Task: estimate the rev-vdW-DF2 result for the band of the O-H stretch of hydrogen-bonded OH bonded to Si (the lower in wavenumber of 2 such; one mode per cell) at the reacting site after the step O-H* + SiMe3(OEt) → O-SiMe2(OEt)* + CH4 on alpha-cristobalite SiO2 (101) surface carrying 4.9 × 10¹⁴ single silanols/cm² (slab model with a cell area of 1.6 nm²) (remark: the product may have lower forms).
Answer: average length of the bonds undergoing the stretching vibration 0.991 Å